{"formula": "AgCs₅O₂Te", "sg": "P4/mmm", "case": "neutral tellurium-on-silver antisite, 36-atom cell", "xc": "r2SCAN", "average outward relaxation of the first-neighbor shell around the defect [Å]": 0.111, "largest displacement of a host atom [Å]": 0.111}
{"formula": "WSSe", "sg": "P6̄m2", "case": "nitrogen at the sulfur position, 1 in 8", "xc": "r2SCAN+D3(BJ)", "substitutional energy [eV]": 1.71}
{"formula": "FeMn₂As", "sg": "F4̄3m", "case": "neutral manganese-site vacancy (next to 4 As and 4 Mn), 32-atom cell, from the pure elements", "xc": "PBEsol", "remark": "doubtful", "E_f [eV]": 0.05}
{"formula": "La2Pt2GaGe5", "sg": "Amm2", "xc": "WC", "near-Fermi-level density of states (DOS, window half-width ≈ 0.4 eV) [states/eV per atom]": 0.324}
{"formula": "SnPdSe₄", "case": "platinum at the palladium position in a sheet, 1 in 6", "xc": "HSE06", "calculated max. energy gap near E_F [eV]": 1.199, "calculated E_gap (HOMO-LUMO) [eV]": 1.199}
{"formula": "Pd₅La₃Si", "sg": "C2/m", "case": "copper at the palladium position (12-fold site), 1 in 20", "xc": "optB88-vdW", "remark": "doubtful: it includes the strain energy of another functional's geometry", "substitutional energy [eV]": 1.10}
{"formula": "Pb5SnS6", "sg": "C2/m", "xc": "vdW-DF3-opt1", "calculated VBM–CBM gap [eV]": 0.18}
{"formula": "Ag3AsO4", "sg": "P-43n", "case": "Ta substituting for As, 1 in 4", "xc": "r2SCAN", "remark": "doubtful: the average over energy may be far from the value at the Fermi level itself, and can even change the other way", "near-Fermi-level density of states (DOS, window half-width ≈ 0.4 eV) [states/eV per atom]": 0.167}
{"formula": "Sc₂Ba₂O₅", "sg": "P4/mmm", "case": "strontium at the scandium position, 1 in 8", "xc": "optB88-vdW", "calculated max. energy gap near E_F [eV]": 1.893, "calculated E_gap (HOMO-LUMO) [eV]": 0.000}
{"formula": "Al₆CuNi₃Pt₂", "sg": "Cm", "xc": "optB88-vdW", "near-Fermi-level density of states (DOS, window half-width ≈ 0.4 eV) [states/eV per atom]": 0.305}
{"formula": "Ag₃SiTe₄", "sg": "I4̄2m", "case": "(100) surface plane, 12.3 Å film", "xc": "HSE06", "calculated smallest valence-to-conduction band gap at the same k-point [eV]": 0.629}
{"formula": "SnGe3O8", "sg": "P2/m", "case": "neutral O vacancy (site 3 of 4), 48-atom cell", "xc": "revPBE0", "calculated max. energy gap near E_F [eV]": 2.793, "calculated E_gap (HOMO-LUMO) [eV]": 2.793}